Calculated properties

| crystal | space group | case | method | remark | substitution energy [eV] |
|---|---|---|---|---|---|
| orthorhombic MgGeN2 | Pna21 | P substituting for N (site 2 of 2), 1 in 16 | r2SCAN | - | 2.15 |
| NbW₃S₃Se₅ | #156 | S-site P (site 1 of 3), 1 in 9 | HSE06+D3(BJ) | - | 2.02 |
| CsRb₂Ag₃Bi₂ | #166 | Ag-site Zn, 1 in 12 | optB86b-vdW | doubtful: it includes the strain energy of another functional's geometry | 0.56 |
| UNi₄Zn | #216 | U-site Hf, 1 in 4 | r2SCAN | - | -1.14 |
| ScIn3S6 | R3 | Sb substituting for S (site 2 of 2), 1 in 18 | r2SCAN | - | 2.87 |
| NbAu2 | P6/mmm | Cd substituting for Au, 1 in 18 | r2SCAN | - | 0.59 |
| AgCuHgGeTe₄ | #82 | Ge-site Ga, 1 in 4 | HSE06 | - | -0.52 |
| Zr6FeSi2 | P31m | In substituting for Si, 1 in 6 | HSE06 | doubtful: the cells may differ in a second way, such as a distortion that only some of them made, so their differences needn't come from the stated change | 0.99 |